Calculated properties

With DFT-LDA, we obtain for Heusler SnNi<sub>2</sub>Mn in Fm-3m a net spin moment of 1.0 μB/atom. In experiments on it, the saturation moment per atom is 1.05 μB (L2_1 Heusler).
With PBE+D3(BJ), we obtain for ReVSe<sub>4</sub> in P-6m2 (on the lattice of MoReSe4) a net spin moment of 0.2 μB/atom.
Calculations on NiMnBAs in Pm (at 6 GPa) with GGA-PBE yield a net spin moment of 0.3 μB/atom.
With GGA-PBE, we obtain for Cu<sub>2</sub>As<sub>2</sub>O<sub>7</sub> in C2 (+2% biaxial strain in the (100) plane, other dimensions held) (remark: not the ground state) a net spin moment of 0.2 μB/atom.